r2SCAN meta-GGA predicts that rock-salt SiC in Fm-3m has a net magnetic moment μ of 0.00 μB per atom.
r2SCAN meta-GGA gives Re₄TiN₃ in P6̄m2, #187 a net magnetic moment μ of 0.00 μB per atom.
HSE06 hybrid DFT predicts that Be₁₈CuBSe₁₆S₄ in P4̄2m, #111 has a net magnetic moment μ of 0.00 μB per atom.
r2SCAN meta-GGA gives CuSbTe₂ in P6₃mc, #186 a net magnetic moment μ of 0.00 μB per atom.
r2SCAN meta-GGA gives GaY in Cmcm, #63 a net magnetic moment μ of 0.13 μB per atom.
r2SCAN meta-GGA predicts that PdNiCs₄SbP₃ in Amm2, #38 has a net magnetic moment μ of 0.00 μB per atom.
r2SCAN+U gives FeF₃ in Pm3̄m, #221 a net magnetic moment μ of 0.00 μB per atom.
r2SCAN meta-GGA gives BaTeF in Cmce, #64 a net magnetic moment μ of 0.00 μB per atom.
r2SCAN meta-GGA predicts that Ni₂VNb₃ in Fmm2, #42 has a net magnetic moment μ of 0.15 μB per atom.
r2SCAN+U gives Ti₂Sr₂O₅ in P4/mmm, #123 (remark: the magnetic order is undecided) a net magnetic moment μ of 0.04 μB per atom.
r2SCAN meta-GGA predicts that Nb₄C₃O₂ in R3̄m, #166 has a net magnetic moment μ of 0.00 μB per atom.
r2SCAN meta-GGA predicts that Ga₂In₇ZnON₉ in Cm, #8 has a net magnetic moment μ of 0.00 μB per atom.
r2SCAN meta-GGA gives ordered CaDyTiTa₀.₅Nb₀.₅O₄N₂ in P1, #1 (remark: 4f moments left out) a net magnetic moment μ of 0.00 μB per atom.
r2SCAN+rVV10 predicts that RuWN2 in P63/mmc (remark: the magnetic order is undecided) has a net magnetic moment μ of 0.24 μB per atom.
r2SCAN meta-GGA predicts that Zn₃Li₅NaSe₃S₃ in P31m, #157 has a net magnetic moment μ of 0.00 μB per atom.
r2SCAN meta-GGA gives TaVP4 in Cm a net magnetic moment μ of 0.00 μB per atom.
r2SCAN meta-GGA gives RuKO₃ in Pm3̄m, #221 a net magnetic moment μ of 0.00 μB per atom.
r2SCAN meta-GGA gives Li2MgNb4O8 in R-3m a net magnetic moment μ of 0.00 μB per atom.
r2SCAN meta-GGA predicts that LaAsO in C2/m, #12 has a net magnetic moment μ of 0.00 μB per atom.
r2SCAN meta-GGA gives AgBa₃HBrF₃ in Imm2, #44 a net magnetic moment μ of 0.00 μB per atom.
HSEsol predicts that PtLuP in F4̄3m, #216 has a net magnetic moment μ of 0.00 μB per atom.
r2SCAN+rVV10 gives Hf₃Sr₄O₁₀ in I4/mmm, #139 a net magnetic moment μ of 0.00 μB per atom.
r2SCAN meta-GGA predicts that YRu3B2 in P6/mmm has a net magnetic moment μ of 0.00 μB per atom.
r2SCAN+U predicts that V₅Ca₂O₁₄ in P1, #1 (remark: the magnetic order is undecided) has a net magnetic moment μ of 0.05 μB per atom.